We ran HISS on an O vacancy near the interface of SiO2 on the polar faces of GaN (1.1 Å into the amorphous SiO2 from interface 2, the N face, (000-1), of GaN against SiO2, total charge 0, reaction: Si-Si + H2 → Si-H + H-Si) (remark: one path at one site in one model; not checked against measurements) and found that its Ea (forward) is 2.68 eV, its reverse activation energy is 2.09 eV and its ΔE = E_final − E_initial is 0.59 eV.
We ran DFT (r2SCAN) on a Ge dangling bond (backed by two Si and one Ge) near the interface of SiO2 on relaxed Si0.5Ge0.5(001) (0.5 Å into the Si0.5Ge0.5 from interface 2, total charge 0, reaction: Ge-H + HCl → Ge-Cl + H2) (remark: one path at one site in one model; the start differs between HSE06 and r2SCAN; not checked against measurements) and found that its Ea (forward) is 0.63 eV and its ΔE = E_final − E_initial is -0.47 eV.
We ran hybrid DFT (HSE06) on an As dangling-bond defect (two Ga back bonds) in the near-interface region of the Al₂O₃/GaAs(001) stack with As-terminated GaAs (0.7 Å into the GaAs from interface 1, the upper As-terminated (001) face of GaAs against Al2O3, total charge 0, reaction: As-H → H in one of that atom's back bonds) (remark: one path at one site in one model; the bonds that change differ from those named; not checked against measurements) and found that its Ea (forward) is 1.69 eV.
When a Si dangling bond (backed by two O and one Si) near the interface of SiO2 on Si0.75Ge0.25(110) strained to Si (1.4 Å into the amorphous SiO2 from interface 1, total charge 0, reaction: Si• + H2S → Si-SH + H) is calculated with RPBE (remark: one path at one site in one model; the bonds that change differ from those named; the released atom ends up bonded, not free; may include a change elsewhere in the stack; not checked against measurements), the Ea (forward) is 0.13 eV, the reverse activation energy is 1.42 eV and the ΔE = E_final − E_initial is -1.29 eV.